We ran PBEsol ΔSCF on r2SCAN+rVV10 geometries on a B atom (in BF2; bonded to 2 F, and to O of the surface) of reacted BF3 (split into BF2 (on O) and F (on Si)) on amorphous SiO<sub>2</sub> bearing 4.1 OH groups per square nanometer (adsorption density 0.69 nm⁻²) (remark: not checked against measurements; one small patch, and a learned potential made the glass; the surface is metastable, as it has a lower form; other products may be lower) and found that its core-level B 1s binding-energy shift (relative to B bonded to 3 F in gaseous BF3) is -2.29 eV.
When a vacancy of N in h-BN (P63/mmc) (at the measured lattice, charge +1, atom: B with 2 N at 1.41 to 1.42 Å, 1.5 Å from the defect) is calculated with PBEsol ΔSCF on r2SCAN geometries (remark: such values missed their lab check, which had only other elements), the core-level B 1s binding-energy shift (relative to the perfect crystal) is 1.55 eV.
We ran PBEsol ΔSCF on r2SCAN+rVV10 geometries on a B atom (bonded to 3 C, and to N of the surface) of intact adsorbed BMe3 on (0001) face of beta-Si<sub>3</sub>N<sub>4</sub> bearing 6.0 NH<sub>2</sub> and 6.0 NH species per square nanometre (adsorption density 0.67 nm⁻²) (remark: not checked against measurements) and found that its core-level B 1s binding-energy shift (relative to B bonded to 3 C in gaseous BMe3) is -3.71 eV.
We ran r2SCAN ΔSCF on B on Si's site next to B on Si's site in 4H-SiC (P63mc) (4H polytype, charge 0, on the Si site with 4 C at 1.89 to 1.90 Å, atom: B with 4 C at 1.60 to 1.98 Å, part of the defect) (remark: such values missed their lab check, which had only other elements) and found that its core-level B 1s binding-energy shift (relative to B on Si's site at charge -1) is 0.46 eV, its initial-state part of the B 1s shift (relative to B on Si's site at charge -1) is 0.39 eV and its final-state (screening) part of the B 1s shift (relative to B on Si's site at charge -1) is 0.07 eV.
When a B atom (bonded to 3 F, and to O of the surface) of intact adsorbed BF3 on hydroxylated α-Al2O3(0001), with 15.3 bridging OH per nm² (coverage 0.73 per nm²) is calculated with HSE06 ΔSCF on r2SCAN+rVV10 geometries (remark: not checked against measurements), the core-level B 1s binding-energy shift (relative to B bonded to 3 F in gaseous BF3) is -4.21 eV.
We ran r2SCAN ΔSCF on r2SCAN+rVV10 geometries on a B atom (in BCl2; bonded to 2 Cl, and to Si of the surface) of the adsorbed product of the step Si-H* + BCl3 → Si-BCl2* + HCl on Si(100)-(2×1), with one H on each dimer atom (coverage 0.85 per nm²) (remark: not checked against measurements; the product may have lower forms; less sure, as electrons probably drifted into a level that the hole pulls down) and found that its core-level B 1s binding-energy shift (relative to B bonded to 3 Cl in gaseous BCl3) is -4.15 eV and its final-state (screening) part of the B 1s shift (relative to B bonded to 3 Cl in gaseous BCl3) is -2.78 eV.